Computed values

(001) PdNiGeSi surface in P2_1/m, #11, 18.0 Å thick layer
functional: PBEsol
DOS within ~0.2 eV of EF: 0.362 states/eV per atom

(11-20) Pb3C2Ge surface in P3m1, #156, 6.0 Å thick layer
functional: r²SCAN
DOS within ~0.2 eV of EF: 0.187 states/eV per atom

(100) CoPtNi surface in P4/nmm, #129, 5.3 Å thick layer
functional: PBE
DOS within ~0.2 eV of EF: 1.400 states/eV per atom
electron spin polarization in an energy window around EF: -71.24 %
maximum spin magnetic moment on a single atom: 1.907 Bohr magnetons

(100) LaNi2Ge2 surface in I4/mmm, #139, 4.2 Å thick layer
functional: r²SCAN
DOS within ~0.2 eV of EF: 0.805 states/eV per atom

(11-20) ordered Ta0.5Nb0.5N surface in P-6m2, #187, 5.9 Å thick layer
functional: LDA
DOS within ~0.2 eV of EF: 0.535 states/eV per atom

Ag2NiSn in P4/nmm, #129
functional: LDA
DOS within ~0.2 eV of EF: 0.453 states/eV per atom